Crystal  Symmetry  System  Theory  Remark  Maximum local spin moment [Bohr magnetons]
Tl2FeNiO4  C2/c  -  PBE+U  -  3.710
Cs₂MnFeS₄  Imm2, No. 44  -2% biaxial strain in the (001) plane  optB88-vdW  not the ground state  2.210